With LAK on r2SCAN geometries, we obtain for an O atom (bonded to 2 In and 1 Ga; 2.35 Å from the defect) at an O vacancy (charge 0; the missing O was bonded to 2 In, 1 Ga and 1 Zn; nearest metals Zn at 1.6 Å, Ga at 1.7 Å, In at 2.4 Å, In at 2.6 Å and In at 3.5 Å) in amorphous indium gallium zinc oxide with an atomic ratio of In:Ga:Zn = 2:3:1 (remark: such values missed their lab check; a learned potential made the glass) a quadrupole coupling C_Q of ¹⁷O of 4.83 MHz.